DFT results

According to DFT-HSE06, LaP3N6 (Pa-3) has a computed E_gap of 4.77 eV.
At the DFT-HSE06 level, TiSn₂O₆ (No. 136) shows a volume of 11.4 Å^3/atom.
According to DD-RSH-CAM, CaAlSiO3N (Pnma) has a computed E_gap of 6.14 eV.
According to r²SCAN+rVV10, ordered In₀.₅Al₀.₅TeI₀.₅Br₀.₅ (No. 156) has a computed Kane energy E_P of the lowest direct interband transition of 1.39 eV.